Simulation summary

formula & space group & case & method & remark & result \\
\hline
CaPbTi2O6 & No. 99 & at 7.5 GPa & DFT (PBE) & - & a 3.859 Å; cell length c 7.905 Å; crystal density 6.193 g cm⁻³; ⟨d_NN⟩ 2.015 Å; shortest Ca–neighbor distance in the first coordination shell 2.474 Å; largest Ca–ligand distance in the first coordination shell 2.474 Å \\
Sc5InN6 & No. 10 & - & DFT (PBE) & - & ΔE_f -1.52 eV atom⁻¹ \\
Sn3GeO8 & No. 65 & - & hybrid DFT (HSE06) & - & calculated electronic band gap 2.74 eV \\
Pb3CdS4 & No. 47 & +2% biaxial strain in the (001) plane & SevenNet-0 (machine-learned potential) & - & strain energy E_s 5.556 meV/atom; mean in-plane stress σ_∥ (positive = tensile) 1.714 GPa \\
W3MoO12 & No. 123 & -1% biaxial strain in the (001) plane & SevenNet-0 (machine-learned potential) & - & V/N 14.1 Å3/atom \\
BiSbSe3 & No. 9 & -2% biaxial strain in the (100) plane & DFT (PBE) & - & V/N 29.9 Å3/atom \\
wurtzite beryllia & No. 186 & -0.5% biaxial strain in the (0001) plane & MACE-MPA-0 (machine-learned potential) & - & strain energy E_s 0.520 meV/atom; mean in-plane stress σ_∥ (positive = tensile) -2.404 GPa \\
CdZn2O3 & No. 44 & -0.75% biaxial strain in the (100) plane & DFT (PBE) & - & strain energy E_s 0.936 meV/atom; mean in-plane stress σ_∥ (positive = tensile) -1.328 GPa \\
Pd3AlPb2Br2 & No. 44 & - & r²SCAN+rVV10 & doubtful: the k-mesh, or the interpolation on it, may be too coarse & N(E) within ~0.2 eV of E_F 0.338 states/eV per atom \\
MoSSe & No. 156 & +3% biaxial strain in the (0001) plane & GFN1-xTB (tight binding) & doubtful: it relaxed to a cell whose proportions differ from the given one's by over 8% & V/N 20.0 Å3/atom \\
WTaSTe3 & No. 156 & at 6 GPa & rev-vdW-DF2 & - & N(E) within ~0.2 eV of E_F 0.841 states/eV per atom \\
Ge3Sn3N8 & P-6 & - & DFT (PBEsol) & - & calculated minimum direct energy gap 0.765 eV \\
MnFeNi2 & Pmmm & +3.6% shear strain between [010] and [001] & DFT (PBEsol) & not the ground state & magnetic moment per atom 1.22 μB/atom \\
AgPb3 & No. 139 & +1.5% biaxial strain in the (100) plane & DFT (PBE) & - & V/N 28.8 Å3/atom \\
Cs2ZrWCl6 & No. 164 & - & PET-MAD-S 1.6 (machine-learned potential) & - & polycrystalline shear modulus in the Voigt-Reuss-Hill approximation 13.46 GPa; VRH Young's modulus 33.96 GPa; elastic stiffness constant C11 28.73 GPa; elastic stiffness constant C12 12.44 GPa; elastic stiffness constant C13 18.67 GPa; elastic stiffness constant C33 85.23 GPa \\
ThNi2Si2 & No. 139 & - & DFT (PBEsol) & - & lowest optical phonon frequency at Γ (imaginary shown as negative) 103.5 cm^-1 \\